{"compound": "the reaction cyclo[C(CH2CH3)CH2CH2CH2CH]* → cyclo[C(CH2CH3)CH2CH2CHCH]* + H* on Ni/Si-terminated NiSi(010) (axes b < a < c)", "method": "rev-vdW-DF2", "remark": "this method missed its lab check", "activation barrier from the adsorbed reactant [eV]": 1.26, "energy of the transition state relative to the gas-phase reactant [eV]": -0.66}